Sr3SiS (P3m1, trigonal), under 1 GPa / DFT-PBEsol / a-axis lattice constant 4.784 Å / cell length c 7.843 Å / density 3.450 g/cm^3 / average nearest-neighbor distance ⟨dNN⟩ 3.010 Å / minimum distance from S to its nearest neighbors 3.021 Å / maximum distance from S to its first-shell neighbors 3.064 Å
TiNbO4 (I-4m2, tetragonal), (001) in-plane biaxial strain of -0.8% / PW91 / net magnetic moment μ 0.11 μB/atom
LiMgAs (P4/nmm, tetragonal), at the lattice parameters of LiMgSb / HSE06+D3(BJ) / computed band gap Eg 0.00 eV
ZnCl2, isolated sheet / DFT-PBE / a-axis lattice constant 3.597 Å / average nearest-neighbor distance ⟨dNN⟩ 2.489 Å / thickness excluding van der Waals radii 2.743 Å / minimum distance from Zn to its nearest neighbors 2.489 Å / maximum distance from Zn to its first-shell neighbors 2.489 Å